Calculated properties

According to r2SCAN meta-GGA, a Ga atom (bonded to 4 O; 3.27 Å from the defect) at an O vacancy holding one H (charge -1; as H on metal; the missing O was bonded to 1 In, 1 Ga and 2 Zn; nearest metals Ga at 1.9 Å, Zn at 2.1 Å, In at 2.4 Å, Zn at 2.6 Å and In at 3.3 Å) in amorphous oxide with a metal composition of In:Ga:Zn = 1:1:4 (remark: such values missed their lab check; a learned potential made the glass; it may ionize in a larger cell; metals trap two of the electrons, and in HSE06 such forms are almost never as stable as charge +1) has a C_Q(⁷¹Ga) of -13.6 MHz and an EFG tensor asymmetry of 0.69.
According to r²SCAN+rVV10, pyridine adsorbed on GaN(10-10), with one OH on each top Ga and one H on each top N (molecularly adsorbed at 1.01 per nm²) has a shortest O-H···N hydrogen bond length, from surface H to acceptor N of 1.83 Å.
According to r²SCAN on HSE06 geometries, the (Cl<sub>C</sub>–N<sub>i</sub>) defect complex in 4H-SiC (space group P6<sub>3</sub>mc, No. 186) (4H polytype, charge -1, spin 1/2, on the hexagonal site of C, about Cs symmetry, nucleus: Si with 3 C at 1.90 Å, 1 Cl at 1.94 Å and 3 Si at 2.51 Å, with the most spin) (remark: the isotropic part lacks core polarization) has an isotropic hyperfine constant a(²⁹Si) of -364 MHz and an axial component b of the ²⁹Si hyperfine tensor (A∥ = a + 2b) of -30.1 MHz.
At the PBEsol on HSE06 geometries level, the N<sub>O</sub> defect in cubic In<sub>2</sub>O<sub>3</sub> (charge state +2, total spin 1/2, approximate point group C1) shows a total indium spin population of 0.02 electrons, a total nitrogen spin population of 0.57 electrons and a total oxygen spin population of 0.40 electrons.
At the r2SCAN meta-GGA level, the P-4m2 phase of InAlP<sub>2</sub> with beryllium substituted for 3.12% of its indium atoms (3.4×10²⁰ dopants per cm³) (ordered alloy, periodic dopants in charge state q = 0, undoped lattice parameters from r2SCAN, w/o SOC) (remark: the same calculation in HSE06 missed its lab check) shows a theoretical change in E<sub>g</sub> with doping (host-like valence edge to host-like conduction edge) of 0.004 eV.
According to harmonic transition-state theory on r²SCAN+rVV10//rev-vdW-DF2, the elementary step CH<sub>2</sub>OH* → HCHO* + H* at the Al/Ru-terminated (110) surface of RuAl (remark: the same calculation in rev-vdW-DF2 missed its lab check on barriers; the slab's lower magnetic state isn't used) has a lg(k<sub>fwd</sub>/s⁻¹) at 200 °C of 6.4, a lg(k<sub>fwd</sub>/s⁻¹) at 300 °C of 7.7, a lg(k<sub>fwd</sub>/s⁻¹) at 400 °C of 8.6 and a log10 of the reverse rate constant in s⁻¹ at 300 °C, per site at unit coverages of -2.4.
At the DD-PBE0 level, substitutional Cl on the O site in amorphous In-Ga-O (In:Ga = 1:5) (site-averaged value) (remark: a learned potential made the glass; not checked against measurements; some of its traps are shallow in r2SCAN, and may ionise in a larger cell) shows a (+1/-1) charge transition level below the CBM of -0.05 eV.
According to r2SCAN meta-GGA, vacancy-assisted In migration in TiN (space group Fm-3m, No. 225) (N-site substitutional–vacancy pair, vacancy also on the N site) has a Bader charge of In in the lowest-energy configuration of -0.78 e, a magnetic moment of In in the lowest-energy state of 0 Bohr magnetons, a defect relaxation volume in the ground state of 19.4 Å^3, a minimum In-Ti distance in the ground state of 2.35 Å and a minimum In-N distance in the ground state of 2.94 Å.
According to rev-vdW-DF2 with HSE06 band edges, the Li<sub>B</sub> defect in zinc-blende BP (each chemical potential set to the energy per atom of the pure element) (remark: not checked against measurements) has a defect formation energy with E<sub>F</sub> halfway between the VBM and CBM of 3.55 eV and a most stable charge state with the Fermi level at midgap of -1 e.
At the CCSD(T)//ωB97X-D3(BJ) level, the gas-phase dissociation GaMe2(NC4H8) → GaMe(NC4H8) + CH3 (ligand: pyrrolidino) (remark: not checked against measurements) shows an energy required to break the bond at T = 0 K of 3.32 eV.
According to harmonic transition-state theory on optB88-vdW//rev-vdW-DF2, Zr(CH<sub>3</sub>)<sub>2</sub>* → Zr(CH<sub>3</sub>)* + CH<sub>3</sub>* on aluminum-terminated D0₂₃-phase ZrAl<sub>3</sub>(110) (remark: the same calculation in rev-vdW-DF2 missed its lab check on barriers; the saddle has no imaginary mode on a rigid slab) has a lg(k<sub>fwd</sub>/s⁻¹) at 200 °C of 4.9, a lg(k<sub>fwd</sub>/s⁻¹) at 300 °C of 6.6, a lg(k<sub>fwd</sub>/s⁻¹) at 400 °C of 7.8 and a log10 of the reverse rate constant in s⁻¹ at 300 °C, per site at unit coverages of 7.7.
At the HSE06 on r²SCAN geometries level, an O atom (bonded to 1 In and 3 Zn at 1.97 to 2.14 Å) in amorphous In-Zn oxide (In:Zn = 1:5) (defect-free, quenched sample 4) (remark: such values missed their lab check; a learned potential made the glass) shows a ¹⁷O quadrupolar coupling constant C_Q of 4.00 MHz.
At the r²SCAN ΔSCF level, an O atom (neighbours Ga at 1.82 Å (which has 4 O), Ga at 1.88 Å (5 O), Ga at 1.93 Å (4 O); 2.4 Å from the defect) at an O vacancy holding one H (charge -1; as H on metal; the missing O was bonded to 3 Ga; nearest metals Ga at 1.4 Å, Ga at 1.5 Å, Ga at 2.6 Å, Ga at 2.8 Å and Ga at 3.4 Å) in amorphous form of Ga<sub>2</sub>O<sub>3</sub> (remark: not checked against measurements; a learned potential made the glass; the structure isn't a minimum in HSE06; metals trap two of the electrons; without the cell's charged background, about 0.2 eV higher per unit of positive charge) shows an O 1s BE shift vs. mean O BE of the defect-free film of -0.07 eV.
According to DFT (PBEsol), the (C<sub>S</sub>–W<sub>Mo</sub>) defect complex in molybdenite (MoS<sub>2</sub>) (space group P6<sub>3</sub>/mmc, No. 194) (2H polytype, at the measured lattice, charge -1, Cs symmetry, local vibrational mode: the highest of 3, mainly a stretch of W-C) has a harmonic wavenumber of 617 cm^-1.
According to r²SCAN+rVV10, the etch step HCl(g) → Cl (on 2 La) + H (on 1 O), with the surface's La-O formed (HCl splitting its H-Cl bond, starting over La and O) on hexagonal La<sub>2</sub>O<sub>3</sub>(0001) with no adsorbates (cell area 1.20 nm²) has a slab valence band maximum (VBM) including surface states, relative to vacuum, before reaction of -5.80 eV, an energy of the lowest unoccupied state of the initial slab, referenced to vacuum of -1.34 eV and a dipole change Δμ per cell along the outward surface normal (adsorbed-product state minus starting surface) of -0.29 e Å.
At the ωB97M-V/SMD//B3LYP-D4 level, HF<sub>2</sub>⁻-mediated Si–N bond breaking in the Si(NH<sub>2</sub>)<sub>3</sub>-NH<sub>2</sub> cluster model of silicon nitride in water (microsolvated by 6 extra waters, 1 mol/L etchant, associative route) (remark: this method missed its lab check; the change with temperature is unreliable; ωB97M-V's Si-N barriers are far below those from measured etch rates) shows a free energy of activation ΔG<sub>act</sub> (80 °C, max. rise from reactants or any prior minimum) of 30.5 kJ/mol and a log10 of the pseudo-first-order Eyring rate constant per bond in s⁻¹ at 80 °C and 1 mol/L etchant of 8.4.
At the PBE0-D3(BJ)/SMD//B3LYP-D4 level, hydrolysis of the W–O bond in the WO<sub>3</sub> cluster model WO<sub>2</sub>(OH)-OWO<sub>2</sub>OH by H2O in aqueous solution (hydrolytic cleavage in neat water with 3 additional explicit waters) (remark: this method missed its lab check; the metal has fewer neighbors than in many solids, so may react far more easily than its film; the metal may hold too few waters; ωB97M-V's barriers on metals are below measured ones; forms with a further bridge, which can be much lower, were left out) shows a free energy of activation ΔG<sub>act</sub> (25 °C, max. rise from reactants or any prior minimum) of 26.0 kJ/mol and a lg(k/s⁻¹) per bond from Eyring theory in pure H2O at 25 °C of 8.2.
According to DLPNO-CCSD(T)/CBS//B3LYP-D4 plus ωB97M-V/SMD solvation, the aqueous cleavage of the Si-P bond of SiH2(OH)-PH2 (a cluster model of phosphorus-doped silicon) by HF2⁻ with NH4⁺ (explicit solvation by 3 extra waters, 1 molar etchant in preassociated form, associative channel) (remark: this method missed its lab check) has a free energy of activation ΔG<sub>act</sub> (25 °C, max. rise from reactants or any prior minimum) of 65.8 kJ/mol and a log10(k<sub>Eyring</sub>/s⁻¹) per bond at 25 °C with 1 mol/L pre-associated etchant of 1.3.
According to rev-vdW-DF2, the band of the Mo-O stretch of O bonded to Mo (the higher in wavenumber of 2 such; one mode per cell) at the reacting site after the step O-H* + MoOCl4 → O-MoOCl3* + HCl on hydroxylated monoclinic HfO2(-111), with 2.3 terminal OH and 2.3 bridging OH per nm² (1.3 nm² cell) (remark: such values missed their lab check in r2SCAN+rVV10; other bonds also changed, which the equation doesn't show; the product may have lower forms) has a harmonic wavenumber of 982 cm^-1.
According to r2SCAN meta-GGA, Pb substituting for Al at the Σ9 (221)[1-10] symmetric tilt grain boundary in fcc Al (one Pb atom per 0.48 nm² of boundary, pulled along its normal at 0 K with the lateral lattice held, 80-site bicrystal 5.6 Å across at its narrowest with boundaries 14 Å apart, strain counted from the clean bicrystal's length) (remark: a rearranged structure's, as it gave way in part first, so it may depend much on the loading steps) has a length of the most elongated Al–Al bond at the maximum stress of 6.52 Å, a radius of the largest void at peak stress, measured to the nearest nucleus of 3.4 Å and a maximum relative lateral slip of neighbor atoms at the stress maximum of 2.3 Å.
According to ωB97X-D3(BJ), the gas-phase reaction HfF<sub>4</sub> + HBr → HfBrF<sub>3</sub> + HF has an entropy change of the reaction at 298 K and 1 bar of 8.1 J/(mol K) and a vibrational zero-point term in Δ<sub>r</sub>H of 5.4 kJ/mol.
According to RPBE on r²SCAN geometries, vacancy-assisted In migration in RuTi (space group Pm-3m, No. 221) (Ti-site substitutional–vacancy pair, vacancy also on the Ti site) (remark: the same calculation in r2SCAN missed its lab check; an upper bound) has an E<sub>a</sub> for diffusion at constant c<sub>v</sub> of 2.49 eV.
According to r²SCAN+rVV10, the band of the O-H stretch of hydrogen-bonded OH bonded to Ga and In (one mode per cell) at the reacting site after the step O-SiH2(NEt2)* + H2O → O-SiH2(OH)* + HNEt2 (earlier: SiH2(NEt2)2 binds at O-H and loses NEt2 as HNEt2) on amorphous InGaZnO4 with 6.9 OH per nm² (1.2 nm² cell) (remark: such values missed their lab check in r2SCAN+rVV10; one small patch, and a learned potential made the glass; the product may have lower forms) has a harmonic wavenumber of 3220 cm^-1 and a harmonic wavenumber with deuterium substituted for hydrogen of 2352 cm^-1.
According to rev-vdW-DF2//r²SCAN+rVV10, the reaction N-Ta(NMe2)4* + N2H4 → N-Ta(NMe2)3(NHNH2)* + HNMe2 (co-reactant's ligand exchange; following N-H* + Ta(NMe2)5 → N-Ta(NMe2)4* + HNMe2; the grafted Ta is bonded to one NH of the surface) on NH<sub>2</sub>/NH-terminated β-Si<sub>3</sub>N<sub>4</sub>(0001) (6.0 and 6.0 nm⁻², respectively) (cell area 1.50 nm²) (remark: r2SCAN+rVV10 missed its lab check on barriers; a higher saddle may lie on the way) has an E(TS) − E(adsorbed reactants) of 1.25 eV, a barrier height measured from the separated reactants of 0.75 eV, an activation barrier for the reverse reaction, starting from the adsorbed products of 0.41 eV and an overall barrier height including desorption, max(E<sub>j</sub> − E<sub>i</sub>) over all states i and later states j of 1.25 eV.